[PBE0-D3(BJ)/SMD//B3LYP-D4] HF₂⁻ attack on Si(GeH₃)₃–H (molecular model of SiGe) in water with rupture of the Si–H bond, 3 additional explicit H₂O, etchant at 1 mol L⁻¹, associative reaction path (remark: this method missed its lab check): Gibbs free energy of activation ΔG‡ at 25 °C for the greatest climb from the reactants or any previously reached minimum = 93.7 kJ/mol, log10(k_Eyring/s⁻¹) per bond at 25 °C with 1 mol/L etchant = -3.6
[ωB97M-V//ωB97X-D3(BJ)] the gas-phase dissociation Zn(CH2SiMe3)Cl⁺ → Zn(CH2SiMe3)⁺ + Cl (remark: not checked against measurements): D(0 K) = 2.45 eV
[HSE06 on r²SCAN geometries] amorphous gallium zinc oxide with an atomic Ga:Zn ratio of 1:5, O atom (bonded to 1 Ga and 2 Zn; 3.12 Å from the defect) at interstitial H (charge -1; as a hydroxyl; nearest metals Zn at 2.5 Å, Zn at 2.6 Å, Zn at 2.7 Å, Zn at 3.0 Å and Zn at 3.0 Å) (remark: such values missed their lab check; a learned potential made the glass; it may ionize in a larger cell; metals trap two of the electrons, and in HSE06 such forms are almost never as stable as charge +1): ¹⁷O NMR quadrupolar coupling parameter C_Q = 4.15 MHz
[r2SCAN meta-GGA] a-InGaZnO (In:Ga:Zn = 2:1:1), O atom (bonded to 2 In and 1 Ga; 2.79 Å from the defect) at interstitial H (charge -1; as H on metal; nearest metals Ga at 1.8 Å, In at 2.0 Å, Zn at 2.5 Å, In at 3.1 Å and Ga at 3.2 Å) (remark: such values missed their lab check; a learned potential made the glass; usually not the lowest form at this charge): ¹⁷O NMR quadrupolar coupling parameter C_Q = 5.17 MHz, asymmetry parameter η of the electric field gradient tensor = 0.38
[rev-vdW-DF2] CH3CHCHCCH adsorbed on Al/Ir-terminated IrAl(110): ZPE change on adsorption = 0.05 eV, sum of net atomic Bader charges over the adsorbate = -1.03 e, ΔWF on adsorption, 1.02 nm² per adsorbate = -0.74 eV, upper end of the adsorbate's harmonic vibrational spectrum = 3024 1/cm
[PBE0-D3(BJ)//ωB97X-D3(BJ)] gas-phase reaction WCl5 + SiF(OH)(OSiH3)2 → W(OSiF(OSiH3)2)Cl4 + HCl, second reactant: a molecular model of a silanol beside a fluoride; surface modeled: silica (remark: not checked against measurements; strong spin-orbit coupling is left out): Δ‡H at 298 K (doublet PES, referenced to separated reactants) = -14.5 kJ/mol
[r2SCAN meta-GGA] InGaZnO₄ (R3m) with [W_In] = 7.7×10²⁰ cm⁻³ (6.25% of all In sites), crystal with Ga and Zn in separate layers, periodic array of neutral dopants, at the undoped r2SCAN lattice, site symmetry 3m, no spin-orbit coupling (remark: the same calculation in HSE06 missed its lab check; dopant states pin the Fermi level, so the carrier count is an estimate): m*_opt ∥ c (undoped host, rigid bands, same n) = 0.341 m_0, in-plane (⊥ c) electron optical mass for the rigid-band host at equal carrier concentration = 0.342 m_0
[DFT (PBEsol)] the fcc Cu(111) / 4 atomic planes of rock-salt TiC(001) / fcc Cu(111) junction, listed from the bottom up, matched at 5:3:5 surface cells, strained by up to 1.8%, each crystal's close-packed rows turned from the last one's by 14° then 14°, the two leads aligned (remark: the same calculation in r2SCAN missed its lab check; an idealized interface): Wad between the TiC and the upper Cu = 2.17 J m⁻²
[CCSD(T)//ωB97X-D3(BJ)] gaseous MoCl(OMe), name: chloro(methoxo)molybdenum (remark: not checked against measurements): first vertical ionization energy = 7.91 eV, adiabatic ionisation potential (AIP) = 7.35 eV, vertical electron affinity EA_v = 0.95 eV, adiabatic electron affinity (EA_a) = 1.49 eV, vertical photodetachment energy of the anion = 1.99 eV
[transition-state theory on r²SCAN+rVV10 (no better than guessing on published processes)] bare Mo(110) versus α-cristobalite SiO2(101) with 4.9 single silanols per nm², initial uptake of MoO2Cl2 after the inhibitor (dimethylamino)trimethylsilane (100 Pa; a full layer wherever it stays), precursor partial pressure 10 Pa (remark: this method missed its lab check on sticking probabilities; first steps on ideal surfaces, not a film's selectivity; this approach missed its lab check on selectivity; uptake on Mo(110) may be too high; uptake on hydroxylated cristobalite may be too high): log10 of the uptake rate on Mo(110) over that on hydroxylated cristobalite (250 °C) = 11.3, log10 of the uptake rate on Mo(110) over that on hydroxylated cristobalite (400 °C) = 10.1, log10 of the uptake rate on Mo(110) over that on hydroxylated cristobalite (550 °C) = 9.3
[a collision-limit estimate on ωB97M-V//PBE0-D3(BJ)] gas-phase reaction SH → S + H (remark: not checked against measurements): log10(k∞,max/s⁻¹) at 200 °C = -24.5, log10(k∞,max/s⁻¹) at 300 °C = -17.5, log10(k∞,max/s⁻¹) at 400 °C = -12.6
[DFT-LDA] w-AlN:(Mg,O) with Mg substituting 8.33% of cations and O substituting 8.33% of anions, σ = 0, Al₄₄Mg₄N₄₄O₄ SQS (one configuration), lowest path found for P reversal of 48 f.u., no constraint on the path (remark: not checked against measurements): ferroelectric switching barrier = 81.8 meV per formula unit